First-principles data

With DFT (r2SCAN), we obtain for tetragonal NbZrSc2O (P4/mmm, no. 123) (remark: metallic, and in good metals electrons carry most of the heat) a Pugh's ductility index (B/G) of 1.87, a speed of sound (longitudinal) of 6.22 km s⁻¹, a S-wave velocity V_S of 3.47 km s⁻¹, a Debye-averaged speed of sound of 3.87 km s⁻¹, a Debye temperature T_D of 444 K and a glass limit of κ_lat of 1.1 W/(m K).
Calculations on WFeIr6 (P4/mmm) with DFT (r2SCAN) (remark: metallic, and in good metals electrons carry most of the heat) yield a Pugh's ductility index (B/G) of 1.64, a speed of sound (longitudinal) of 5.52 km s⁻¹, a S-wave velocity V_S of 3.20 km s⁻¹, a Debye-averaged speed of sound of 3.55 km s⁻¹, a Debye temperature T_D of 437 K and a glass limit of κ_lat of 1.1 W/(m K).
With DFT (r2SCAN), we obtain for HfTiCu4Al2 (P4/mmm) (remark: metallic, and in good metals electrons carry most of the heat) a Pugh's ductility index (B/G) of 2.31, a speed of sound (longitudinal) of 5.43 km s⁻¹, a S-wave velocity V_S of 2.85 km s⁻¹, a Debye-averaged speed of sound of 3.18 km s⁻¹, a Debye temperature T_D of 393 K and a glass limit of κ_lat of 1.1 W/(m K).
Calculations on graftonite Fe3(PO4)2 (P21/c) with r2SCAN+U yield a Pugh's ductility index (B/G) of 2.51, a speed of sound (longitudinal) of 5.89 km s⁻¹, a S-wave velocity V_S of 3.01 km s⁻¹, a Debye-averaged speed of sound of 3.37 km s⁻¹, a Debye temperature T_D of 443 K and a glass limit of κ_lat of 1.3 W/(m K).
With DFT (r2SCAN), we obtain for cubic MnY6S8 (Fm-3m, no. 225) (remark: metallic, and in good metals electrons carry most of the heat) a Pugh's ductility index (B/G) of 1.68, a speed of sound (longitudinal) of 6.07 km s⁻¹, a S-wave velocity V_S of 3.50 km s⁻¹, a Debye-averaged speed of sound of 3.88 km s⁻¹, a Debye temperature T_D of 412 K and a glass limit of κ_lat of 0.92 W/(m K).
Calculations on cubic ZnPt6Sb (Fm-3m, no. 225) with DFT (r2SCAN) (remark: metallic, and in good metals electrons carry most of the heat) yield a Pugh's ductility index (B/G) of 3.74, a speed of sound (longitudinal) of 4.11 km s⁻¹, a S-wave velocity V_S of 1.83 km s⁻¹, a Debye-averaged speed of sound of 2.06 km s⁻¹, a Debye temperature T_D of 245 K and a glass limit of κ_lat of 0.69 W/(m K).
With r2SCAN+rVV10, we obtain for monoclinic C5H6BiCl4N (Cc, no. 9) a Pugh's ductility index (B/G) of 3.48, a speed of sound (longitudinal) of 2.68 km s⁻¹, a S-wave velocity V_S of 1.22 km s⁻¹, a Debye-averaged speed of sound of 1.38 km s⁻¹, a Debye temperature T_D of 166 K and a glass limit of κ_lat of 0.47 W/(m K).
Calculations on orthorhombic GaPd2Mg2 (Immm, no. 71) with DFT (r2SCAN) (remark: metallic, and in good metals electrons carry most of the heat) yield a Pugh's ductility index (B/G) of 2.96, a speed of sound (longitudinal) of 4.60 km s⁻¹, a S-wave velocity V_S of 2.22 km s⁻¹, a Debye-averaged speed of sound of 2.49 km s⁻¹, a Debye temperature T_D of 287 K and a glass limit of κ_lat of 0.75 W/(m K).
With DFT (r2SCAN), we obtain for orthorhombic RhMn2 (Cmcm, no. 63) (remark: metallic, and in good metals electrons carry most of the heat) a Pugh's ductility index (B/G) of 1.68, a speed of sound (longitudinal) of 5.34 km s⁻¹, a S-wave velocity V_S of 3.08 km s⁻¹, a Debye-averaged speed of sound of 3.42 km s⁻¹, a Debye temperature T_D of 423 K and a glass limit of κ_lat of 1.1 W/(m K).
Calculations on orthorhombic CrMg2BaN4 (Pmn21, no. 31) with DFT (r2SCAN) yield a Pugh's ductility index (B/G) of 2.39, a speed of sound (longitudinal) of 6.16 km s⁻¹, a S-wave velocity V_S of 3.19 km s⁻¹, a Debye-averaged speed of sound of 3.57 km s⁻¹, a Debye temperature T_D of 439 K and a glass limit of κ_lat of 1.2 W/(m K).
Calculations on trigonal Ge3Si2O25P6 (P-31c, no. 163) with DFT (r2SCAN) yield a Pugh's ductility index (B/G) of 1.35, a speed of sound (longitudinal) of 7.15 km s⁻¹, a S-wave velocity V_S of 4.37 km s⁻¹, a Debye-averaged speed of sound of 4.83 km s⁻¹, a Debye temperature T_D of 617 K and a glass limit of κ_lat of 1.6 W/(m K).
Calculations on arsenopyrite-type FeSbS with DFT (r2SCAN) yield a Pugh's ductility index (B/G) of 1.22, a speed of sound (longitudinal) of 6.17 km s⁻¹, a S-wave velocity V_S of 3.86 km s⁻¹, a Debye-averaged speed of sound of 4.25 km s⁻¹, a Debye temperature T_D of 497 K and a glass limit of κ_lat of 1.2 W/(m K).
Calculations on In3AlN4 (Cm) with DFT (r2SCAN) yield a Pugh's ductility index (B/G) of 2.27, a speed of sound (longitudinal) of 6.25 km s⁻¹, a S-wave velocity V_S of 3.29 km s⁻¹, a Debye-averaged speed of sound of 3.68 km s⁻¹, a Debye temperature T_D of 453 K and a glass limit of κ_lat of 1.2 W/(m K).
Calculations on tetragonal Co3CrTi4 (P4/mmm, no. 123) with DFT (r2SCAN) (remark: metallic, and in good metals electrons carry most of the heat) yield a Pugh's ductility index (B/G) of 1.71, a speed of sound (longitudinal) of 6.47 km s⁻¹, a S-wave velocity V_S of 3.71 km s⁻¹, a Debye-averaged speed of sound of 4.12 km s⁻¹, a Debye temperature T_D of 514 K and a glass limit of κ_lat of 1.4 W/(m K).
With r2SCAN+rVV10, we obtain for rhombohedral tantalum ditelluride (R3m, no. 160) a Pugh's ductility index (B/G) of 1.43, a speed of sound (longitudinal) of 2.82 km s⁻¹, a S-wave velocity V_S of 1.70 km s⁻¹, a Debye-averaged speed of sound of 1.88 km s⁻¹, a Debye temperature T_D of 185 K and a glass limit of κ_lat of 0.38 W/(m K).
With DFT (r2SCAN), we obtain for monoclinic Ga10Ba3GeO20 (C2/m, no. 12) a Pugh's ductility index (B/G) of 2.24, a speed of sound (longitudinal) of 5.94 km s⁻¹, a S-wave velocity V_S of 3.14 km s⁻¹, a Debye-averaged speed of sound of 3.52 km s⁻¹, a Debye temperature T_D of 442 K and a glass limit of κ_lat of 1.2 W/(m K).
Calculations on tetragonal SnMg2Y (P4/mmm, no. 123) with DFT (r2SCAN) (remark: metallic, and in good metals electrons carry most of the heat) yield a Pugh's ductility index (B/G) of 1.27, a speed of sound (longitudinal) of 5.08 km s⁻¹, a S-wave velocity V_S of 3.15 km s⁻¹, a Debye-averaged speed of sound of 3.47 km s⁻¹, a Debye temperature T_D of 359 K and a glass limit of κ_lat of 0.76 W/(m K).
Calculations on Y4NiCr3O12 (P-1) with r2SCAN+U yield a Pugh's ductility index (B/G) of 2.03, a speed of sound (longitudinal) of 7.53 km s⁻¹, a S-wave velocity V_S of 4.11 km s⁻¹, a Debye-averaged speed of sound of 4.58 km s⁻¹, a Debye temperature T_D of 615 K and a glass limit of κ_lat of 1.8 W/(m K).
With DFT (r2SCAN), we obtain for hexagonal AlFe3Zr2 (P63/mmc, no. 194) (remark: metallic, and in good metals electrons carry most of the heat) a Pugh's ductility index (B/G) of 1.60, a speed of sound (longitudinal) of 5.89 km s⁻¹, a S-wave velocity V_S of 3.44 km s⁻¹, a Debye-averaged speed of sound of 3.82 km s⁻¹, a Debye temperature T_D of 458 K and a glass limit of κ_lat of 1.2 W/(m K).
With DFT (r2SCAN), we obtain for tetragonal ordered CuTe0.5Se0.25S0.25 (I-42m, no. 121) (remark: metallic, and in good metals electrons carry most of the heat) a Pugh's ductility index (B/G) of 4.72, a speed of sound (longitudinal) of 3.95 km s⁻¹, a S-wave velocity V_S of 1.61 km s⁻¹, a Debye-averaged speed of sound of 1.82 km s⁻¹, a Debye temperature T_D of 195 K and a glass limit of κ_lat of 0.52 W/(m K).
Calculations on tetragonal Li2GeVO5 (P4/nmm, no. 129) with r2SCAN+U yield a Pugh's ductility index (B/G) of 1.84, a speed of sound (longitudinal) of 6.88 km s⁻¹, a S-wave velocity V_S of 3.86 km s⁻¹, a Debye-averaged speed of sound of 4.29 km s⁻¹, a Debye temperature T_D of 582 K and a glass limit of κ_lat of 1.7 W/(m K).
Calculations on hexagonal Al3PtRhNiZr3 (P-6, no. 174) with DFT (r2SCAN) (remark: metallic, and in good metals electrons carry most of the heat) yield a Pugh's ductility index (B/G) of 2.63, a speed of sound (longitudinal) of 5.54 km s⁻¹, a S-wave velocity V_S of 2.78 km s⁻¹, a Debye-averaged speed of sound of 3.12 km s⁻¹, a Debye temperature T_D of 362 K and a glass limit of κ_lat of 0.94 W/(m K).
Calculations on monoclinic Sr2SnO8H8 (P21/c, no. 14) with DFT (r2SCAN) yield a Pugh's ductility index (B/G) of 1.79, a speed of sound (longitudinal) of 5.17 km s⁻¹, a S-wave velocity V_S of 2.93 km s⁻¹, a Debye-averaged speed of sound of 3.26 km s⁻¹, a Debye temperature T_D of 453 K and a glass limit of κ_lat of 1.3 W/(m K).
Calculations on La2Pd6In (P-3m1) with DFT (r2SCAN) (remark: metallic, and in good metals electrons carry most of the heat) yield a Pugh's ductility index (B/G) of 3.39, a speed of sound (longitudinal) of 3.93 km s⁻¹, a S-wave velocity V_S of 1.81 km s⁻¹, a Debye-averaged speed of sound of 2.04 km s⁻¹, a Debye temperature T_D of 223 K and a glass limit of κ_lat of 0.57 W/(m K).
With DFT (r2SCAN), we obtain for tetragonal InCo2Ti3 (P4/mmm, no. 123) (remark: metallic, and in good metals electrons carry most of the heat) a Pugh's ductility index (B/G) of 1.82, a speed of sound (longitudinal) of 5.74 km s⁻¹, a S-wave velocity V_S of 3.23 km s⁻¹, a Debye-averaged speed of sound of 3.59 km s⁻¹, a Debye temperature T_D of 432 K and a glass limit of κ_lat of 1.1 W/(m K).
Calculations on Ti3Fe2Zn (P4/mmm) with DFT (r2SCAN) (remark: metallic, and in good metals electrons carry most of the heat) yield a Pugh's ductility index (B/G) of 1.75, a speed of sound (longitudinal) of 5.76 km s⁻¹, a S-wave velocity V_S of 3.28 km s⁻¹, a Debye-averaged speed of sound of 3.64 km s⁻¹, a Debye temperature T_D of 450 K and a glass limit of κ_lat of 1.2 W/(m K).
With r2SCAN+U, we obtain for monoclinic SrGeVO5 (C2/c, no. 15) a Pugh's ductility index (B/G) of 3.24, a speed of sound (longitudinal) of 6.16 km s⁻¹, a S-wave velocity V_S of 2.88 km s⁻¹, a Debye-averaged speed of sound of 3.24 km s⁻¹, a Debye temperature T_D of 416 K and a glass limit of κ_lat of 1.2 W/(m K).
Calculations on triclinic C22H14N2 (P-1, no. 2) with r2SCAN+rVV10 yield a Pugh's ductility index (B/G) of 2.29, a speed of sound (longitudinal) of 3.96 km s⁻¹, a S-wave velocity V_S of 2.08 km s⁻¹, a Debye-averaged speed of sound of 2.32 km s⁻¹, a Debye temperature T_D of 316 K and a glass limit of κ_lat of 0.94 W/(m K).
Calculations on ZrVSi2O7 (C2) with r2SCAN+U yield a Pugh's ductility index (B/G) of 2.15, a speed of sound (longitudinal) of 8.01 km s⁻¹, a S-wave velocity V_S of 4.29 km s⁻¹, a Debye-averaged speed of sound of 4.79 km s⁻¹, a Debye temperature T_D of 628 K and a glass limit of κ_lat of 1.8 W/(m K).
With r2SCAN+rVV10, we obtain for trigonal In2Zn3S6 (P3m1, no. 156) a Pugh's ductility index (B/G) of 2.66, a speed of sound (longitudinal) of 4.82 km s⁻¹, a S-wave velocity V_S of 2.41 km s⁻¹, a Debye-averaged speed of sound of 2.71 km s⁻¹, a Debye temperature T_D of 291 K and a glass limit of κ_lat of 0.70 W/(m K).
With r2SCAN+rVV10, we obtain for monoclinic La4SiSbTe2 (P2/m, no. 10) (remark: metallic, and in good metals electrons carry most of the heat) a Pugh's ductility index (B/G) of 1.77, a speed of sound (longitudinal) of 4.15 km s⁻¹, a S-wave velocity V_S of 2.36 km s⁻¹, a Debye-averaged speed of sound of 2.62 km s⁻¹, a Debye temperature T_D of 242 K and a glass limit of κ_lat of 0.48 W/(m K).
Calculations on tetragonal ZnCo2Sc3 (P4/mmm, no. 123) with DFT (r2SCAN) (remark: metallic, and in good metals electrons carry most of the heat) yield a Pugh's ductility index (B/G) of 1.56, a speed of sound (longitudinal) of 5.65 km s⁻¹, a S-wave velocity V_S of 3.32 km s⁻¹, a Debye-averaged speed of sound of 3.68 km s⁻¹, a Debye temperature T_D of 430 K and a glass limit of κ_lat of 1.1 W/(m K).